First-principles data

When tetragonal Ni2AgZn9 (space group P4/mmm) is calculated with r2SCAN, the product of resistivity and electron mean free path along the least favourable axis is 9.70 ×10⁻¹⁶ Ω m².
We ran r2SCAN on orthorhombic YCd3 (space group Cmcm) and found that its product of resistivity and electron mean free path along the least favourable axis is 20.0 ×10⁻¹⁶ Ω m².
When Sc12Ni5Ga (space group Immm) is calculated with r2SCAN, the product of resistivity and electron mean free path along the least favourable axis is 35.6 ×10⁻¹⁶ Ω m².
We ran r2SCAN on La4Mg3Ir2 (space group P2/m) and found that its product of resistivity and electron mean free path along the least favourable axis is 40.9 ×10⁻¹⁶ Ω m².
We ran r2SCAN on Sr4Pd3P (space group Pmm2) and found that its product of resistivity and electron mean free path along the least favourable axis is 89.9 ×10⁻¹⁶ Ω m².
When Sc4Cu2ZnGa (space group R-3m) is calculated with r2SCAN, the product of resistivity and electron mean free path along the least favourable axis is 13.3 ×10⁻¹⁶ Ω m².
When monoclinic La6YAl2 (space group C2/m) is calculated with r2SCAN, the product of resistivity and electron mean free path along the least favourable axis is 76.7 ×10⁻¹⁶ Ω m².
We ran r2SCAN on monoclinic Ca4Ag2Au5 (space group P2/m) and found that its product of resistivity and electron mean free path along the least favourable axis is 21.8 ×10⁻¹⁶ Ω m².
When monoclinic La6NiAu2N (space group P21/c) is calculated with r2SCAN, the product of resistivity and electron mean free path along the least favourable axis is 49.6 ×10⁻¹⁶ Ω m².
When rhombohedral La8As3Te4S (space group R-3m) is calculated with r²SCAN+rVV10, the product of resistivity and electron mean free path along the least favourable axis is 40.4 ×10⁻¹⁶ Ω m².
We ran r2SCAN on Y6GaP2Se3 (space group C2/m) and found that its product of resistivity and electron mean free path along the least favourable axis is 38.5 ×10⁻¹⁶ Ω m².
We ran r2SCAN on hexagonal Ta4GeC2As (space group P-6m2) and found that its product of resistivity and electron mean free path along the least favourable axis is 20.7 ×10⁻¹⁶ Ω m².
When Pt3AuZn8 (space group I4/mmm) is calculated with r2SCAN, the product of resistivity and electron mean free path along the least favourable axis is 12.2 ×10⁻¹⁶ Ω m².
We ran r2SCAN on tetragonal Ba5Mg4Ag (space group P4/mmm) and found that its product of resistivity and electron mean free path along the least favourable axis is 29.3 ×10⁻¹⁶ Ω m².
When tetragonal CoPtGa2 (space group P4/mmm) is calculated with r2SCAN, the product of resistivity and electron mean free path along the least favourable axis is 13.3 ×10⁻¹⁶ Ω m² and the spin polarization of the current is 42 %.
When Ca2MgPd4Sn3 (space group P-4m2) is calculated with r2SCAN, the product of resistivity and electron mean free path along the least favourable axis is 20.8 ×10⁻¹⁶ Ω m².
We ran r2SCAN on Zr4AlGe7 (space group I-4m2) and found that its product of resistivity and electron mean free path along the least favourable axis is 81.6 ×10⁻¹⁶ Ω m².
When monoclinic Hf2Fe2Ge2C (space group C2/m) is calculated with r2SCAN, the product of resistivity and electron mean free path along the least favourable axis is 37.8 ×10⁻¹⁶ Ω m².
When YZr5In6 (space group Immm) is calculated with r2SCAN, the product of resistivity and electron mean free path along the least favourable axis is 18.7 ×10⁻¹⁶ Ω m² and the spin polarization of the current is 20 %.
When orthorhombic CaAg2GaAl (space group Imm2) is calculated with r2SCAN, the product of resistivity and electron mean free path along the least favourable axis is 11.7 ×10⁻¹⁶ Ω m².
When orthorhombic CaAgO2 (space group Cmmm) is calculated with r2SCAN, the product of resistivity and electron mean free path along the least favourable axis is 54.8 ×10⁻¹⁶ Ω m².
When Ag2Au6Si (space group P-62m) is calculated with r2SCAN, the product of resistivity and electron mean free path along the least favourable axis is 20.8 ×10⁻¹⁶ Ω m².
When tetragonal La2IrPt3Si4 (space group P-4m2) is calculated with r2SCAN, the product of resistivity and electron mean free path along the least favourable axis is 38.7 ×10⁻¹⁶ Ω m².
We ran r²SCAN+rVV10 on tetragonal SrLa2Sb2 (space group P4/mbm) and found that its product of resistivity and electron mean free path along the least favourable axis is 94.6 ×10⁻¹⁶ Ω m².
When orthorhombic La3ZrN4 (space group Cmmm) is calculated with r2SCAN, the product of resistivity and electron mean free path along the least favourable axis is 23.8 ×10⁻¹⁶ Ω m².
We ran r2SCAN on orthorhombic TiCoRhIr (space group Pmmm) and found that its product of resistivity and electron mean free path along the least favourable axis is 23.1 ×10⁻¹⁶ Ω m².
When monoclinic Y2PtGe (space group P21/m) is calculated with r2SCAN, the product of resistivity and electron mean free path along the least favourable axis is 199 ×10⁻¹⁶ Ω m².
When Pd9Ga2Te (space group P4/mmm) is calculated with r2SCAN, the product of resistivity and electron mean free path along the least favourable axis is 23.2 ×10⁻¹⁶ Ω m².
When hexagonal Sc3Zr3RhTe2 (space group P-62m) is calculated with r2SCAN, the product of resistivity and electron mean free path along the least favourable axis is 70.7 ×10⁻¹⁶ Ω m² and the spin polarization of the current is 15 %.
When tetragonal Ti5FeSb2 (space group I4/mcm) is calculated with r2SCAN, the product of resistivity and electron mean free path along the least favourable axis is 26.0 ×10⁻¹⁶ Ω m² and the spin polarization of the current is -28 %.
We ran r2SCAN on WIrPt (space group Imm2) and found that its product of resistivity and electron mean free path along the least favourable axis is 26.0 ×10⁻¹⁶ Ω m².
We ran r2SCAN on orthorhombic Rh5Ga2Ge (space group Pbam) and found that its product of resistivity and electron mean free path along the least favourable axis is 33.2 ×10⁻¹⁶ Ω m².